Calculated properties

## monoclinic PbCuPuS3 (space group P21/m, No. 11)
r2SCAN results
electron band mass: 3.00 m_e

## tetragonal Tl5Br4F (space group I4/mmm, No. 139)
r²SCAN+rVV10 results
electron band mass: 1.40 m_e

## C26H26N2S4 (space group P1)
r²SCAN+rVV10 results
electron band mass: 1.40 m_e

## monoclinic Cs2RbTl3Cl6 (space group C2/m, No. 12)
r²SCAN+rVV10 results
electron band mass: 0.53 m_e

## monoclinic PaS4I (space group P21/m, No. 11)
r²SCAN+rVV10 results
electron band mass: 6.50 m_e

## tetragonal SrAg2P4O12 (space group P4/nbm, No. 125)
r2SCAN results
electron band mass: 0.50 m_e

## Rb3Ag2F9 (space group P-3m1)
r2SCAN results
electron band mass: 2.30 m_e

## orthorhombic barium metaniobate (space group Pbam, No. 55)
r2SCAN results
electron band mass: 1.20 m_e

## freieslebenite (AgPbSbS3)
r2SCAN results
electron band mass: 0.67 m_e

## monoclinic cobalt dititanate (space group C2/c, No. 15)
r²SCAN+U results
electron band mass: 4.30 m_e

## triclinic TlUH2Cl8 (space group P-1, No. 2)
r²SCAN+rVV10 results
electron band mass: 19.00 m_e

## Na3Tl3PbCl8 (space group R-3m)
r²SCAN+rVV10 results
electron band mass: 0.60 m_e